Calculated properties

1. CdZnO2 (P3m1): r²SCAN V/N 13.9 Å^3/atom